Q: What does DFT-HSE06 give for the Ge_{In}–Zn_{In} complex in bixbyite In2O3 (charge +1, spin 1/2, on the In site with 6 O at a mean 2.18 Å and the In site with 6 O at a mean 2.19 Å, about C1 symmetry, nucleus: In with 6 O at 2.14 to 2.26 Å, 4.71 Å from the atom with the most spin) (remark: a lower, rearranged state exists; the isotropic part lacks core polarization)?
A: The A_iso(¹¹⁵In) is -100 MHz and the b(¹¹⁵In) (A∥ = a + 2b) is 3.00 MHz.